compound  space group  functional  remark  formation energy [eV/atom]
Zr3TiSe8  R-3m  r²SCAN  doubtful: it includes the strain energy of another functional's geometry  -1.49